Computed values

Compound & Space group & System & Theory & Remark & Result \\
\hline
monoclinic hafnium(IV) oxide & - & Sn atom occupying a Hf lattice site next to a F atom occupying an O lattice site, most stable configuration of each charge state & HSE06 & not checked against measurements & change in formation energy at a hydrostatic volume change of -1.5% (charge +1, Fermi level at the valence band top) -12 meV; change in formation energy at a hydrostatic volume change of +1.5% (charge +1, Fermi level at the valence band top) -7 meV; change in formation energy at -2% biaxial strain in the (001) plane (charge +1, Fermi level at the valence band top) -142 meV; change in formation energy at +2% biaxial strain in the (001) plane (charge +1, Fermi level at the valence band top) 58 meV; change in formation energy at -1% strain under uniaxial stress along [100] (charge +1, Fermi level at the valence band top) -40 meV; change in formation energy at +1% strain under uniaxial stress along [100] (charge +1, Fermi level at the valence band top) 35 meV \\
4H-carborundum & P6₃mc & Zn atom occupying a Si lattice site, most stable configuration of each charge state & HSE06 & not checked against measurements & change in formation energy at a hydrostatic volume change of -1.5% (charge -1, Fermi level at the valence band top) 120 meV; change in formation energy at a hydrostatic volume change of +1.5% (charge -1, Fermi level at the valence band top) -120 meV; change in formation energy at -2% biaxial strain in the (001) plane (charge -1, Fermi level at the valence band top) 128 meV; change in formation energy at +2% biaxial strain in the (001) plane (charge -1, Fermi level at the valence band top) -354 meV; change in formation energy at -1% strain under uniaxial stress along [100] in the most favourable orientation (charge -1, Fermi level at the valence band top) -51 meV; change in formation energy at +1% strain under uniaxial stress along [100] in the most favourable orientation (charge -1, Fermi level at the valence band top) -121 meV \\